formula & system & method & remark & result \\
\hline
amorphous In-Zn oxide (In:Zn = 5:1) & In atom (bonded to 5 O; 2.21 Å from the defect) at an O vacancy holding two H (charge 0; as two H on metals; the missing O was bonded to 3 In; nearest metals In at 1.8 Å, In at 2.2 Å, In at 2.3 Å, In at 3.1 Å and In at 3.3 Å) & r2SCAN meta-GGA & such values missed their lab check, which had only other elements; a learned potential made the glass; includes a lasting rearrangement of the glass & ¹¹⁵In nuclear quadrupole coupling constant (C_Q) 282 MHz; EFG asymmetry parameter η 0.35 \\
amorphous InGaZnO_x (In/Ga/Zn molar ratio 2/1/3) & In atom (bonded to 5 O; to 6 O without the defect; 2.18 Å from the defect) at an O vacancy (charge 0; the missing O was bonded to 3 In and 1 Zn; nearest metals In at 2.2 Å, In at 2.3 Å, Zn at 2.4 Å, Zn at 3.2 Å and Zn at 3.2 Å) & LAK on r2SCAN geometries & such values missed their lab check, which had only other elements; a learned potential made the glass; it may ionize in a larger cell; includes a lasting rearrangement of the glass & ¹¹⁵In nuclear quadrupole coupling constant (C_Q) 182 MHz \\
indium zinc oxide (amorphous, 1 In per 3 Zn) & In atom (bonded to 5 O; to 6 O without the defect; 2.51 Å from the defect) at an O vacancy (charge +2; the missing O was bonded to 2 In and 2 Zn; nearest metals Zn at 2.1 Å, Zn at 2.5 Å, In at 2.5 Å, Zn at 2.9 Å and In at 2.9 Å) & HSE06 on r2SCAN geometries & such values missed their lab check, which had only other elements; a learned potential made the glass; includes a lasting rearrangement of the glass & ¹¹⁵In nuclear quadrupole coupling constant (C_Q) -232 MHz \\
amorphous InGaZnO_x (In/Ga/Zn molar ratio 3/1/1) & In atom (bonded to 6 O; 3.47 Å from the defect) at an O vacancy (charge 0; the missing O was bonded to 1 In and 2 Ga; nearest metals In at 1.4 Å, Ga at 1.8 Å, Ga at 2.3 Å, In at 3.5 Å and In at 3.5 Å) & HSE06 on r2SCAN geometries & such values missed their lab check, which had only other elements; a learned potential made the glass; it may ionize in a larger cell & ¹¹⁵In nuclear quadrupole coupling constant (C_Q) 128 MHz \\
amorphous InGaZnO_x (In/Ga/Zn molar ratio 3/2/1) & In atom (bonded to 6 O; 2.53 Å from the defect) at interstitial H (charge -1; as a hydroxyl; nearest metals Ga at 2.4 Å, In at 2.5 Å, In at 2.8 Å, In at 3.0 Å and In at 3.6 Å) & LAK on r2SCAN geometries & such values missed their lab check, which had only other elements; a learned potential made the glass; it may ionize in a larger cell; metals trap two of the electrons, and in HSE06 such forms are almost never as stable as charge +1 & ¹¹⁵In nuclear quadrupole coupling constant (C_Q) 119 MHz \\
amorphous InGaZnO_x (In/Ga/Zn molar ratio 4/2/3) & In atom (with a share of the trapped electrons; neighbours O at 2.16, 2.19, 2.24 and 2.24 Å; nearest metal In at 3.16 Å; 1.96 Å from the defect) at an O vacancy holding one H (charge -1; as H on metal; the missing O was bonded to 3 In and 1 Zn; nearest metals In at 2.0 Å, In at 2.0 Å, Zn at 2.3 Å, In at 2.7 Å and Zn at 3.2 Å) & r2SCAN meta-GGA & such values missed their lab check, which had only other elements; a learned potential made the glass; it may ionize in a larger cell; metals trap two of the electrons, and in HSE06 such forms are almost never as stable as charge +1 & ¹¹⁵In nuclear quadrupole coupling constant (C_Q) 278 MHz; EFG asymmetry parameter η 0.32 \\
indium gallium oxide (amorphous, 3 In per 1 Ga) & In atom (with a share of the trapped electrons; neighbours O at 2.11, 2.17 and 2.19 Å; nearest metal In at 2.80 Å; 3.25 Å from the defect) at interstitial H (charge -1; as a hydroxyl; nearest metals In at 2.6 Å, In at 2.6 Å, In at 3.0 Å, In at 3.0 Å and Ga at 3.2 Å) & r2SCAN meta-GGA & such values missed their lab check, which had only other elements; a learned potential made the glass; it may ionize in a larger cell; metals trap two of the electrons, and in HSE06 such forms are almost never as stable as charge +1; includes a lasting rearrangement of the glass & ¹¹⁵In nuclear quadrupole coupling constant (C_Q) -322 MHz; EFG asymmetry parameter η 0.23 \\
amorphous In-Ga oxide (In:Ga = 2:1) & In atom (with a share of the trapped electrons; neighbours O at 2.19, 2.22, 2.26, 2.29 and 2.64 Å; nearest metal Ga at 2.66 Å; 1.75 Å from the defect) at an O vacancy (charge 0; the missing O was bonded to 1 In and 2 Ga; nearest metals In at 1.8 Å, Ga at 1.8 Å, Ga at 2.7 Å, Ga at 3.0 Å and In at 3.6 Å) & r2SCAN meta-GGA & such values missed their lab check, which had only other elements; a learned potential made the glass; the structure isn't a minimum in HSE06; it may ionize in a larger cell & ¹¹⁵In nuclear quadrupole coupling constant (C_Q) 283 MHz; EFG asymmetry parameter η 0.42 \\